With HSE06, we obtain for the (010) surface of K2Sn3Te5 in C2/m (9.0 Å film) an electron affinity χ of 4.17 eV.
With HSE06, we obtain for a Hg3Se2Te(010) slab in Cc, no. 9 (13.3 Å thick film) an electron affinity χ of 4.65 eV.
Calculations on a PuOCl(100) slab in P4/nmm, no. 129 (3.9 Å thick film) with r²SCAN yield an electron affinity χ of 3.45 eV.
With LDA, we obtain for a 2D form of LaH2I in R-3m, no. 166 (2-layer stack) an electron affinity χ of 4.07 eV.
Calculations on a BaCaPb(101) slab in P4/nmm, no. 129 (4.4 Å thick film) with TASK yield an electron affinity χ of 0.82 eV.
With PBEsol, we obtain for a chalcopyrite CuGaSe2(110) slab in I-42d, no. 122 (7.9 Å thick film) an electron affinity χ of 4.07 eV. Experimentally, CuGaSe2 (I-42d) has an electron affinity of 4 eV.
Calculations on a Pb2Cd2SnSe5(11-20) slab in R-3m, no. 166 (6.3 Å thick film) with TASK yield an electron affinity χ of 3.78 eV.
Calculations on the (100) surface of Pb4SnSe2Te3 in Imm2 (8.9 Å film) with r²SCAN yield an electron affinity χ of 3.72 eV.